Computed values

Task: estimate the PBE+D3(BJ) result for a sheet of TiMoSe4 (Pmma) (4 layers).
Answer: WF 5.56 eV

Q: What does PET-OMAD-S (machine-learned potential) give for GaAlIn3Sb5 (Cm)?
A: The Hill-averaged shear modulus GH is 22.74 GPa, the Young's modulus (Voigt–Reuss–Hill average) is 58.50 GPa, the highest Gamma-point phonon wavenumber of the calculated cell is 298.3 cm^-1, the enthalpy of mixing ΔH_mix from the Imm2 end members GaAl4Sb5 and GaIn4Sb5 is 1.848 meV/atom, the Poisson's ratio (Hill) is 0.286 and the Vickers hardness (empirical model) is 3.433 GPa.

Task: estimate the HSE06@PBE result for a free-standing 2D crystal of gallium sulfide GaS (#166) (3 layers).
Answer: E_vac − E_CBM 3.56 eV

Task: estimate the PBEsol result for the (100) surface of Pd3Ag (I4/mmm) (5.8 Å film).
Answer: WF 5.06 eV

Q: What does WC give for Ti3CN2 (Immm)?
A: The density of states within about 0.2 eV of the Fermi energy is 0.353 states/eV per atom.

Q: What does r2SCAN give for silicon-site aluminum (Al_Si) (site 1 of 2) in hR6-CaSi2 (1 in 16)?
A: The substitutional energy is 0.26 eV.

Q: What does PET-OMAD-S+D3(BJ) (machine-learned potential) give for a sheet of ε-InSe (P-6m2) (3 layers)?
A: The cleavage energy Ecl is 0.52 J/m².

Task: estimate the PBE+D3(BJ) result for the (100) surface of Al3N2As (Imm2) (8.2 Å film).
Answer: calculated minimum direct band gap 1.547 eV

Q: What does PBEsol give for neutral antisite magnesium on the cadmium sublattice (Mg_Cd) in ordered CaMg0.5Cd0.5NI (#35) (32-atom cell)?
A: The average outward displacement of the defect's nearest neighbors is -0.174 Å and the maximum host-atom displacement Δr_max is 0.174 Å.

Task: estimate the PET-OMat-S (machine-learned potential) result for InGaNSb (#160).
Answer: elastic tensor component C44 19.96 GPa, Poisson's ratio (Hill) 0.341, isotropic aggregate VP 3.841 km s⁻¹, speed of sound (shear waves, polycrystal) 1.886 km s⁻¹ and elastic-constant Debye temperature TD 223.7 K

Task: estimate the PBE result for KSn2AsBr2 (#187).
Answer: Hill-averaged shear modulus GH 12.26 GPa, Young's modulus (Voigt–Reuss–Hill average) 31.99 GPa, elastic tensor component C11 38.37 GPa, elastic tensor component C12 21.30 GPa, elastic tensor component C13 18.13 GPa and elastic tensor component C33 55.63 GPa

Task: estimate the PBE result for a (001)-oriented surface of C54 TiSi2 (#70) (4.3 Å film).
Answer: WF 3.95 eV
In the lab, TiSi2 (Fddd) shows a work function of 4 eV (approximate mid-value of reported values).